DFT results

Q: What does HSE06 give for p-type transport in tetragonal PrBi₂O₄Cl (space group P4/mmm)?
A: The highest power factor over relaxation time (300 K) is 10 ×10¹⁰ W/(m K² s), the highest power factor over relaxation time (600 K) is 28 ×10¹⁰ W/(m K² s) and the highest power factor over relaxation time (900 K) is 47 ×10¹⁰ W/(m K² s).

Q: What does r2SCAN + SOC give for p-type transport in monoclinic zirconium selenide (ZrSe₃) (space group P2₁/m) (remark: The undoped crystal's own electrons and holes change the coefficient by 10 μV/K or more up to 10¹⁸ per cm³ at 600 K and up to 10¹⁹ at 900 K, and the second set's often at heavier doping and lower temperature too. Those values, of which some even have their sign reversed, hang on the gap, and on giving electrons and holes the same relaxation time. r2SCAN usually makes a gap too narrow. HSE06 gives these bands a gap of 0.93 eV)?
A: The highest power factor over relaxation time (300 K) is 8.5 ×10¹⁰ W/(m K² s), the highest power factor over relaxation time (600 K) is 18 ×10¹⁰ W/(m K² s) and the highest power factor over relaxation time (900 K) is 29 ×10¹⁰ W/(m K² s).

Task: estimate the r2SCAN + SOC result for p-type transport in ABW-type LiZnPO₄·H₂O (remark: The holes are so heavy that they may hop rather than move in bands, which the calculation assumes).
Answer: highest power factor over relaxation time (300 K) 7.2 ×10¹⁰ W/(m K² s), highest power factor over relaxation time (600 K) 6.6 ×10¹⁰ W/(m K² s) and highest power factor over relaxation time (900 K) 6.7 ×10¹⁰ W/(m K² s)

Q: What does HSE06 + SOC give for holes in Ag3NSeO3 (space group R3c)?
A: The highest power factor over relaxation time (300 K) is 19 ×10¹⁰ W/(m K² s), the highest power factor over relaxation time (600 K) is 27 ×10¹⁰ W/(m K² s) and the highest power factor over relaxation time (900 K) is 29 ×10¹⁰ W/(m K² s).

Q: What does HSE06 + SOC give for electrons as charge carriers in trigonal silver scandium zirconium sulfide (Ag₂Sc₂ZrS₆) (space group P3̄1m)?
A: The highest power factor over relaxation time (300 K) is 14 ×10¹⁰ W/(m K² s), the highest power factor over relaxation time (600 K) is 36 ×10¹⁰ W/(m K² s) and the highest power factor over relaxation time (900 K) is 59 ×10¹⁰ W/(m K² s).

Q: What does HSE06 + SOC give for electrons as charge carriers in orthorhombic BaLaAgTe₂Se (space group Cmcm)?
A: The highest power factor over relaxation time (300 K) is 3.3 ×10¹⁰ W/(m K² s), the highest power factor over relaxation time (600 K) is 9.1 ×10¹⁰ W/(m K² s) and the highest power factor over relaxation time (900 K) is 17 ×10¹⁰ W/(m K² s).

Q: What does r2SCAN + SOC give for electrons as charge carriers in triclinic C₄H₉NaO₇ (space group P1̄)?
A: The highest power factor over relaxation time (300 K) is 5.7 ×10¹⁰ W/(m K² s), the highest power factor over relaxation time (600 K) is 9.5 ×10¹⁰ W/(m K² s) and the highest power factor over relaxation time (900 K) is 9.9 ×10¹⁰ W/(m K² s).

Task: estimate the r2SCAN + SOC result for electrons as charge carriers in trigonal mercury bromide (HgBr₂) (space group P3̄m1).
Answer: highest power factor over relaxation time (with a coefficient of at least 100 microvolt per K, 600 K) 5.7 ×10¹⁰ W/(m K² s)

Task: estimate the r2SCAN + SOC result for electrons as charge carriers in monoclinic C₄H₁₄Li₂O₁₂P₄ (space group C2/c).
Answer: highest power factor over relaxation time (300 K) 3.6 ×10¹⁰ W/(m K² s), highest power factor over relaxation time (600 K) 9.8 ×10¹⁰ W/(m K² s) and highest power factor over relaxation time (900 K) 16 ×10¹⁰ W/(m K² s)

Task: estimate the r2SCAN + SOC result for electrons as charge carriers in orthorhombic strontium indium phosphide (Sr₃InP₃) (space group Pnma).
Answer: highest power factor over relaxation time (with a coefficient of at least 100 microvolt per K, 300 K) 6.1 ×10¹⁰ W/(m K² s)

Q: What does r2SCAN + SOC give for electrons as charge carriers in tetragonal copper magnesium tin telluride (Cu₂MgSnTe₄) (space group I4̄2m) (remark: The undoped crystal's own electrons and holes change the coefficient by 10 μV/K or more up to 10¹⁹ per cm³ at 600 K and up to 10²⁰ at 900 K, and the second set's often at heavier doping and lower temperature too. Those values hang on the gap, and on giving electrons and holes the same relaxation time. r2SCAN usually makes a gap too narrow. HSE06 gives these bands a gap of 0.75 eV)?
A: The highest power factor over relaxation time (with a coefficient of at least 100 microvolt per K, 600 K) is 14 ×10¹⁰ W/(m K² s).

Task: estimate the r2SCAN + SOC result for electrons as charge carriers in tetragonal ordered BeGe₀.₅Si₀.₅As₂ (space group I4̄) (remark: The undoped crystal's own electrons and holes change the coefficient by 10 μV/K or more up to 10¹⁸ per cm³ at 900 K, and the second set's often at heavier doping and lower temperature too. Those values hang on the gap, and on giving electrons and holes the same relaxation time. r2SCAN usually makes a gap too narrow. HSE06 gives these bands a gap of 1.15 eV).
Answer: highest power factor over relaxation time (with a coefficient of at least 100 microvolt per K, 300 K) 2.2 ×10¹⁰ W/(m K² s) and highest power factor over relaxation time (with a coefficient of at least 100 microvolt per K, 600 K) 6.1 ×10¹⁰ W/(m K² s)

Q: What does r2SCAN + SOC give for p-type transport in orthorhombic Sr₃SiO (space group Pnma) (remark: The undoped crystal's own electrons and holes change the coefficient by 10 μV/K or more up to 10¹⁸ per cm³ at 600 K and up to 10¹⁹ at 900 K, and the second set's often at heavier doping and lower temperature too. Those values hang on the gap, and on giving electrons and holes the same relaxation time. r2SCAN usually makes a gap too narrow. HSE06 gives these bands a gap of 0.71 eV)?
A: The highest power factor over relaxation time (300 K) is 8.8 ×10¹⁰ W/(m K² s), the highest power factor over relaxation time (600 K) is 22 ×10¹⁰ W/(m K² s) and the highest power factor over relaxation time (900 K) is 32 ×10¹⁰ W/(m K² s).

Task: estimate the HSE06 result for electrons as charge carriers in aragonite-type PrBO₃.
Answer: highest power factor over relaxation time (300 K) 14 ×10¹⁰ W/(m K² s), highest power factor over relaxation time (600 K) 27 ×10¹⁰ W/(m K² s) and highest power factor over relaxation time (900 K) 34 ×10¹⁰ W/(m K² s)

Q: What does r2SCAN + SOC give for electrons as charge carriers in triclinic ordered CuIn₀.₇₅Al₀.₂₅Se₂ (space group P1) (remark: The undoped crystal's own electrons and holes change the coefficient by 10 μV/K or more up to 10¹⁸ per cm³ at 600 K and up to 10¹⁹ at 900 K, and the second set's often at heavier doping and lower temperature too. Those values hang on the gap, and on giving electrons and holes the same relaxation time. r2SCAN usually makes a gap too narrow. HSE06 gives these bands a gap of 1.01 eV)?
A: The highest power factor over relaxation time (300 K) is 0.90 ×10¹⁰ W/(m K² s), the highest power factor over relaxation time (600 K) is 2.6 ×10¹⁰ W/(m K² s) and the highest power factor over relaxation time (900 K) is 4.9 ×10¹⁰ W/(m K² s).

Q: What does HSE06 + SOC give for electrons as charge carriers in monoclinic Na₂Cd(SO₄)₂ (space group C2/c)?
A: The highest power factor over relaxation time (300 K) is 3.1 ×10¹⁰ W/(m K² s), the highest power factor over relaxation time (600 K) is 8.5 ×10¹⁰ W/(m K² s) and the highest power factor over relaxation time (900 K) is 15 ×10¹⁰ W/(m K² s).

Task: estimate the r2SCAN + SOC result for holes in PtP2O6 (space group Pmna) (remark: The holes are so heavy that they may hop rather than move in bands, which the calculation assumes).
Answer: highest power factor over relaxation time (300 K) 13 ×10¹⁰ W/(m K² s), highest power factor over relaxation time (600 K) 14 ×10¹⁰ W/(m K² s) and highest power factor over relaxation time (900 K) 13 ×10¹⁰ W/(m K² s)

Task: estimate the HSE06 + SOC result for p-type transport in trigonal Hf₂(CN₂)N₂ (space group P3̄m1).
Answer: highest power factor over relaxation time (300 K) 13 ×10¹⁰ W/(m K² s), highest power factor over relaxation time (600 K) 30 ×10¹⁰ W/(m K² s) and highest power factor over relaxation time (900 K) 53 ×10¹⁰ W/(m K² s)

Q: What does r2SCAN + SOC give for holes in NaCu2NbS4 (space group Ama2)?
A: The highest power factor over relaxation time (300 K) is 17 ×10¹⁰ W/(m K² s), the highest power factor over relaxation time (600 K) is 28 ×10¹⁰ W/(m K² s) and the highest power factor over relaxation time (900 K) is 31 ×10¹⁰ W/(m K² s).

Task: estimate the HSE06 + SOC result for p-type transport in γ′-GaSe.
Answer: highest power factor over relaxation time (300 K) 5.0 ×10¹⁰ W/(m K² s), highest power factor over relaxation time (600 K) 13 ×10¹⁰ W/(m K² s) and highest power factor over relaxation time (900 K) 22 ×10¹⁰ W/(m K² s)

Q: What does r2SCAN + SOC give for holes in NaGaGe2O6 (space group C2/c)?
A: The highest power factor over relaxation time (300 K) is 10 ×10¹⁰ W/(m K² s), the highest power factor over relaxation time (600 K) is 18 ×10¹⁰ W/(m K² s) and the highest power factor over relaxation time (900 K) is 19 ×10¹⁰ W/(m K² s).

Task: estimate the HSE06 + SOC result for electrons as charge carriers in trigonal InGaTeO₆ (space group P3̄1c).
Answer: highest power factor over relaxation time (300 K) 2.1 ×10¹⁰ W/(m K² s), highest power factor over relaxation time (600 K) 5.9 ×10¹⁰ W/(m K² s) and highest power factor over relaxation time (900 K) 10 ×10¹⁰ W/(m K² s)

Task: estimate the HSE06 + SOC result for p-type transport in NaCl-type CaSe.
Answer: highest power factor over relaxation time (300 K) 5.7 ×10¹⁰ W/(m K² s), highest power factor over relaxation time (600 K) 15 ×10¹⁰ W/(m K² s) and highest power factor over relaxation time (900 K) 28 ×10¹⁰ W/(m K² s)

Q: What does r2SCAN + SOC give for electrons as charge carriers in tetragonal Sr₂TeF₂ (space group I4/mmm)?
A: The highest power factor over relaxation time (300 K) is 12 ×10¹⁰ W/(m K² s), the highest power factor over relaxation time (600 K) is 26 ×10¹⁰ W/(m K² s) and the highest power factor over relaxation time (900 K) is 41 ×10¹⁰ W/(m K² s).